Calculated properties

Mg4TeSSe2 (P2/m) | PBE+D3(BJ) (remark: doubtful: it includes the strain energy of another functional's geometry) | ΔH<sub>mix</sub> relative to Mg<sub>2</sub>SSe (R-3m) and Mg<sub>2</sub>TeSe (R-3m): 38.64 meV atom⁻¹